Simulation summary

* clean amorphous HfO2, F atom (bonded to Hf of the surface) of reacted HF (split into F (on Hf) and H (on O)), surface coverage 0.84 nm⁻²: PBEsol ΔSCF on r2SCAN+rVV10 geometries (remark: its lab check passed, but had no case like this; one small patch, and a learned potential made the glass; other products may be lower) EB(F 1s) (adsorbate-free surface E_vac = 0, calibrated to one experimental line) 689.67 eV